DFT results

When Sc5Cu2Bi in P4/mmm (partner: MgO(001)) is calculated with r²SCAN, the work of adhesion to MgO(001) by r2SCAN is 1.54 J/m².
We ran r²SCAN on Sc2Ti2V3W5B8C4 in Amm2 (partner: MgO(001)) and found that its work of adhesion to MgO(001) by r2SCAN is 0.88 J/m².